First-principles data

Calculations on L12 MnNi3 [Pm-3m] (-2% uniaxial strain along [001]) with HSE06 hybrid DFT yield a frequency of the lowest Γ-point optical mode (negative values denote imaginary frequencies) of 199.1 cm^-1. With r2SCAN meta-GGA, we obtain for rhombohedral PtW3Hf2 [R-3m, #166] a frequency of the lowest Γ-point optical mode (negative values denote imaginary frequencies) of 84.95 cm^-1. Calculations on tetragonal TiSc2SiC [P4/mmm, #123] with r2SCAN meta-GGA yield a frequency of the lowest Γ-point optical mode (negative values denote imaginary frequencies) of 125.1 cm^-1. With BEEF-vdW, we obtain for tetragonal ZnMoNb2 [P4/mmm, #123] (uniaxial [110] strain of -2.25%) a frequency of the lowest Γ-point optical mode (negative values denote imaginary frequencies) of 129.1 cm^-1. With DFT (PBEsol), we obtain for rhombohedral SnMnNa2Br6 [R3, #146] a frequency of the lowest Γ-point optical mode (negative values denote imaginary frequencies) of 47.47 cm^-1. With rVV10, we obtain for trigonal BTe [P-3m1, #164] a frequency of the lowest Γ-point optical mode (negative values denote imaginary frequencies) of 91.09 cm^-1. Calculations on monoclinic ordered SnS0.2Se0.8 [C2/m, #12] with PET-MAD-S 1.6 (machine-learned potential) yield a frequency of the lowest Γ-point optical mode (negative values denote imaginary frequencies) of -45.12 cm^-1. With DFT-LDA, we obtain for TaCu2Al [Fm-3m] a frequency of the lowest Γ-point optical mode (negative values denote imaginary frequencies) of 151.5 cm^-1. Calculations on orthorhombic NiV [Cmmm, #65] with DFT-LDA yield a frequency of the lowest Γ-point optical mode (negative values denote imaginary frequencies) of -86.62 cm^-1. With r2SCAN meta-GGA, we obtain for cubic TlIrZrMg [F-43m, #216] a frequency of the lowest Γ-point optical mode (negative values denote imaginary frequencies) of 116.0 cm^-1. With HSE06 hybrid DFT, we obtain for cubic IrMoTa2 [Fm-3m, #225] (cell parameters taken from Ta2NbIr) a frequency of the lowest Γ-point optical mode (negative values denote imaginary frequencies) of 128.7 cm^-1. Calculations on Cd2Si2BiAs3 [C2] with DFT (PBEsol) yield a frequency of the lowest Γ-point optical mode (negative values denote imaginary frequencies) of 33.12 cm^-1. Calculations on tetragonal Au2NbCd [P4/mmm, #123] with BEEF-vdW yield a frequency of the lowest Γ-point optical mode (negative values denote imaginary frequencies) of 66.18 cm^-1. Calculations on tetragonal ScLaP [I4/mmm, #139] with PET-OMAD-S (machine-learned potential) yield a frequency of the lowest Γ-point optical mode (negative values denote imaginary frequencies) of 107.9 cm^-1. With HSE06 hybrid DFT, we obtain for orthorhombic Bi2In2CoAg [F222, #22] (remark: doubtful: it relaxed to a cell whose proportions differ from the given one's by over 8%) a frequency of the lowest Γ-point optical mode (negative values denote imaginary frequencies) of 42.68 cm^-1. Calculations on orthorhombic ordered Ta0.5Nb0.5As0.5P0.5 [Pmm2, #25] (ε_biax = -2% in the (001) plane) with DFT (PBEsol) yield a frequency of the lowest Γ-point optical mode (negative values denote imaginary frequencies) of 68.80 cm^-1. With HSE06 hybrid DFT, we obtain for orthorhombic ZnPtTi [Cmcm, #63] a frequency of the lowest Γ-point optical mode (negative values denote imaginary frequencies) of 64.09 cm^-1. With HSE06 hybrid DFT, we obtain for MgLaPt2Zn2 [P-3m1] a frequency of the lowest Γ-point optical mode (negative values denote imaginary frequencies) of 60.14 cm^-1. With optB88-vdW, we obtain for half-Heusler IrNbGe a frequency of the lowest Γ-point optical mode (negative values denote imaginary frequencies) of 189.9 cm^-1. With r2SCAN meta-GGA, we obtain for monoclinic Al6InSb3As4 [C2/m, #12] a frequency of the lowest Γ-point optical mode (negative values denote imaginary frequencies) of 39.09 cm^-1. With optB88-vdW, we obtain for 1T-HfS2 [P-3m1, #164] (pressurized to 1 GPa) a frequency of the lowest Γ-point optical mode (negative values denote imaginary frequencies) of 139.4 cm^-1. With vdW-DF3-opt2, we obtain for cubic BiCoTi [F-43m, #216] a frequency of the lowest Γ-point optical mode (negative values denote imaginary frequencies) of 205.1 cm^-1. With PET-OMat-S (machine-learned potential), we obtain for tetragonal BaSrSi [P4_2/mmc, #131] a frequency of the lowest Γ-point optical mode (negative values denote imaginary frequencies) of 22.15 cm^-1. With DFT-LDA, we obtain for tetragonal CdAg2GeTe4 [I-42m, #121] a frequency of the lowest Γ-point optical mode (negative values denote imaginary frequencies) of 20.72 cm^-1.